DFT results

r2SCAN+rVV10 run on La2CCl in R-3m finished: mass density = 5.79 g/cm3, E_hull (compound itself excluded from the hull) = -49 meV atom⁻¹, cohesive energy Ec = 5.67 eV atom⁻¹, Fermi-level density of states = 0.40 per eV per atom
r2SCAN run on MgPt in P213 finished: mass density = 11.36 g/cm3, E_hull (compound itself excluded from the hull) = 162 meV atom⁻¹, cohesive energy Ec = 4.45 eV atom⁻¹, Fermi-level density of states = 0.38 per eV per atom
r2SCAN run on Nb2Co3Si in P63/mmc finished: mass density = 8.60 g/cm3, E_hull (compound itself excluded from the hull) = 33 meV atom⁻¹, cohesive energy Ec = 5.64 eV atom⁻¹, Fermi-level density of states = 0.98 per eV per atom
r2SCAN run on Mg3Rh5B2 in P4/mbm finished: mass density = 7.78 g/cm3, E_hull (compound itself excluded from the hull) = -34 meV atom⁻¹, cohesive energy Ec = 5.07 eV atom⁻¹, Fermi-level density of states = 0.29 per eV per atom
r2SCAN run on NaMn3V4O12 in Im-3 finished: mass density = 4.92 g/cm3, E_hull (compound itself excluded from the hull) = 12 meV atom⁻¹, cohesive energy Ec = 5.61 eV atom⁻¹, Fermi-level density of states = 0.29 per eV per atom
r2SCAN run on ZrNiBi in F-43m finished: mass density = 9.81 g/cm3, E_hull (compound itself excluded from the hull) = 88 meV atom⁻¹, cohesive energy Ec = 4.58 eV atom⁻¹, Fermi-level density of states = 0.65 per eV per atom
r2SCAN run on La2IrB10 in Pbam finished: mass density = 6.78 g/cm3, E_hull (compound itself excluded from the hull) = -8 meV atom⁻¹, cohesive energy Ec = 6.57 eV atom⁻¹, Fermi-level density of states = 0.16 per eV per atom
r2SCAN run on Fe4Al3 in C2/m finished: mass density = 5.79 g/cm3, cohesive energy Ec = 4.34 eV atom⁻¹
r2SCAN+rVV10 run on ordered Mg0.2Zn0.8Te in P3m1 finished: mass density = 5.24 g/cm3, E_hull (compound itself excluded from the hull) = 17 meV atom⁻¹, cohesive energy Ec = 2.70 eV atom⁻¹
r2SCAN run on SrSn3S4 in Pm finished: mass density = 4.65 g/cm3, E_hull (compound itself excluded from the hull) = 36 meV atom⁻¹, cohesive energy Ec = 3.87 eV atom⁻¹
r2SCAN run on CdBe2Se3 in Fdd2 finished: mass density = 4.96 g/cm3, E_hull (compound itself excluded from the hull) = 51 meV atom⁻¹, cohesive energy Ec = 3.54 eV atom⁻¹
r2SCAN run on Au2GaBO4 in I-4 finished: mass density = 9.73 g/cm3, E_hull (compound itself excluded from the hull) = 370 meV atom⁻¹, cohesive energy Ec = 4.53 eV atom⁻¹
r2SCAN run on MoZn7 in Fm-3m finished: mass density = 8.02 g/cm3, E_hull (compound itself excluded from the hull) = 23 meV atom⁻¹, cohesive energy Ec = 2.00 eV atom⁻¹, Fermi-level density of states = 0.27 per eV per atom
r2SCAN run on rock-salt LuTe in Fm-3m finished: mass density = 9.21 g/cm3, cohesive energy Ec = 4.53 eV atom⁻¹, Fermi-level density of states = 0.54 per eV per atom
r2SCAN+rVV10 run on thallium(III) sulfide (Tl2S3) in Cmc21 finished: mass density = 6.44 g/cm3, E_hull (compound itself excluded from the hull) = 14 meV atom⁻¹, cohesive energy Ec = 3.04 eV atom⁻¹
r2SCAN run on Sr3GaN3 in P63/m finished: mass density = 4.64 g/cm3, E_hull (compound itself excluded from the hull) = -30 meV atom⁻¹, cohesive energy Ec = 4.03 eV atom⁻¹; vs lab value: density 4.616 g/cm³ (hexagonal, 235 K, calculated from X-ray cell)